First-principles data

[r2SCAN+rVV10] non-crystalline SiO2 carrying 4.1 OH per nm² of surface, surface O atom (bonded to Si, and to Sn of the adsorbate; accepting an H bond from O; 0.4 Å below the adsorbate-free surface's top heavy atom) beside the adsorbed product of the step O-H* + Sn(NMe2)4 → O-Sn(NMe2)3* + HNMe2, surface concentration Γ = 0.69 nm⁻² (remark: one small patch, and a learned potential made the glass; the surface is metastable, as it has a lower form; the product may have lower forms): bond distance R(O–Si) = 1.61 Å, O–Sn bond length to the adsorbate = 2.01 Å, H···A contact length of the accepted hydrogen bond (D = O) = 1.84 Å